Simulation summary

CaRh2Ge2 (I4/mmm) | RPBE + Boltzmann transport (remark: the same calculation in r2SCAN missed its lab check) | electron mean free path λ along a at 295 K, from the ρλ product and the phonon-limited resistivity: 11.6 nm | λc at 295 K, electron mean free path from (ρλ)_c/ρph,c: 14.3 nm | a-axis electron mean free path at 295 K (current-weighted average): 12.5 nm | current-weighted average electronic mean free path in the c direction at 295 K: 14.6 nm